DFT results

According to PET-OMAD-S (machine-learned potential), AuAl [Pnma] has an atomic volume of 17.0 Å³ per atom.
At the r²SCAN+rVV10+SOC level, neutral Al on the Ga site (AlGa) (site 2 of 2) in orthorhombic AlGa3N2P2 [Amm2] (32-atom cell, from the pure elements) shows an E_f of -1.08 eV.
At the r2SCAN level, tetragonal NiCoCa2N2 [P42/mnm] shows a density of electronic states g(E) within roughly 0.4 eV on either side of the Fermi level of 0.350 states/eV per atom, a spin polarisation near the Fermi level of 46.82 % and a largest local magnetic moment (spin contribution) of 1.262 μB.
According to r2SCAN, a (11-20) slab of hexagonal ScTe [P63/mmc] (8.1 Å film) has a work function of 3.53 eV.
At the PBEsol level, In incorporated on the vanadium sublattice (In_V) in A15 V3Ge (1 in 24) shows an energy of substitution of 1.37 eV.
According to r2SCAN, Hg incorporated on the In sublattice (HgIn) in orthorhombic InGd3O6 [Cmc21] (1 in 4) has an energy of substitution of 4.30 eV.
According to HISS, Sc2Pt9Bi [P4/mmm] has a density of electronic states g(E) within roughly 0.4 eV on either side of the Fermi level of 0.366 states/eV per atom.
At the optB88-vdW level, a neutral Se vacancy (site 5 of 5) in Hf2TaSSe5 [P3m1] (36-atom cell, from the pure elements) (remark: doubtful: it includes the strain energy of another functional's geometry) shows an E_f of 3.71 eV.
At the BLYP level, Sn incorporated on the Ti sublattice (SnTi) (14-fold site) in tetragonal In2Ti6N [P4/mmm] (16.7% Sn) shows a density of electronic states g(E) within roughly 0.4 eV on either side of the Fermi level of 1.207 states/eV per atom.
At the HSE03+SOC level, a thin (110)-oriented layer of LaMg8 (about 14 Å thick ({100} on the underlying cubic axes), with Ca for the outermost Mg) shows a work function of 3.13 eV.
According to PET-OMat-S (machine-learned potential), a (10-10) slab of trigonal Mn4NbZr [P-3m1] (12.5 Å film) has a surface energy per unit area of 2.38 J/m2.
According to r²SCAN+rVV10, orthorhombic Co2CuSrF8 [Cmmm] has a largest local magnetic moment (spin contribution) of 2.732 μB.